Calculated properties

ωB97M-V/C-PCM//B3LYP-D4 gives the cleavage of the Sc–N bond by aqueous HF$_{2}$⁻ in the Sc(OH)$_{2}$(H$_{2}$O)-NHSc(OH)$_{2}$(H$_{2}$O) cluster model of ScN (3 additional explicit water molecules, 1 M etchant, pathway in which the metal first binds the incoming group) (remark: this method missed its lab check; includes the metal's uptake of water; the metal may hold too few waters; forms with a further bridge, which can be much lower, were left out) a Gibbs energy of the second transition state relative to the separated reactants (Sc-F forms and Sc-O breaks, 25 °C) of -104.1 kJ/mol and a Gibbs energy of the third transition state relative to the separated reactants (Sc-N breaks and H transfer, 25 °C) of -110.7 kJ/mol.
HSE06 predicts that Nb at a substitutional site in germanium (charge 0, spin moment 1 μ$_{B}$, Nb off-site after relaxation, vacancy–interstitial-like geometry) (remark: rough, as its electronic state depends on the k-points) has a distance from Nb to Ge (the 6th nearest Ge among the neighbors of Nb and of its starting site) of 2.67 Å, a stretching force constant between Nb and Ge (the 6th nearest Ge among the neighbors of Nb and of its starting site) of 3.4 eV/Å², a distance from Nb to Ge (the 7th nearest Ge among the neighbors of Nb and of its starting site) of 2.98 Å, a stretching force constant between Nb and Ge (the 7th nearest Ge among the neighbors of Nb and of its starting site) of 1.6 eV/Å², a distance from Nb to Ge (the 8th nearest Ge among the neighbors of Nb and of its starting site) of 2.99 Å and a stretching force constant between Nb and Ge (the 8th nearest Ge among the neighbors of Nb and of its starting site) of 2.0 eV/Å².